Compound, Space group, Case, Theory, Remark, Result
monoclinic hafnium oxide, -, "Se-on-O substitution, 3-coordinate O site, mean O–Hf bond length 2.08 Å, spin-only moments 0 μB (charge 0) and 1 μB (charge -1)", HISS, the host also self-traps holes; such values missed their lab check, full width at half maximum of the emission band at 0 K for hole capture at charge -1 0.52 eV
cubic gallium arsenide, -, "Si-on-Ga substitution adjacent to the As vacancy, M_tot = 1 μ_B at q = +1, M_tot = 0 μ_B at q = 0", DD-r²SCAN, one charge is never the lowest (negative U); such values missed their lab check, emission FWHM at 0 K for electron capture in charge state +1 0.20 eV
monoclinic zirconia, "P2_1/c, monoclinic", "Cr-on-Zr substitution, M_tot = 0 μ_B at q = +2, M_tot = 1 μ_B at q = +1", HISS, the same atoms are lower as another defect; the spin is unsure; a lower electronic state was found; such values missed their lab check, emission FWHM at 0 K for electron capture in charge state +2 0.55 eV
wurtzite GaN, P63mc, "Re on Ga's site, net spin 0 μB at charge +4 and 1 μB at charge +3", DD-r²SCAN, an unsure charge correction; such values missed their lab check, emission FWHM at 0 K for electron capture in charge state +4 0.45 eV
β-silicon nitride, -, "As-on-Si substitution, M_tot = 0 μ_B at q = -1, M_tot = 1 μ_B at q = -2", DFT (r2SCAN), it has rearranged away from the named sites; one charge is never the lowest (negative U); such values missed their lab check, full width at half maximum of the emission band at 0 K for hole capture at charge -2 0.57 eV
C, Fd-3m, "F on C's site, net spin 1 μB at charge 0 and 2 μB at charge -1", DD-r²SCAN, may be a broken-symmetry spin state; such values missed their lab check, emission FWHM at 0 K for electron capture in charge state 0 0.16 eV; full width at half maximum of the emission band at 0 K for hole capture at charge -1 0.18 eV
zinc-blende SiGe, -, "Y-on-Si substitution, ordered alloy, total magnetic moment 1 μB for q = 0 and 0 μB for q = -1", HISS, such values missed their lab check, full width at half maximum of the emission band at 0 K for hole capture at charge -1 0.11 eV
zinc-blende ZnSe, F-43m, "Ni on Zn's site, net spin 2 μB at charge 0 and 1 μB at charge -1", DFT (r2SCAN), such values missed their lab check, full width at half maximum of the emission band at 0 K for hole capture at charge -1 0.15 eV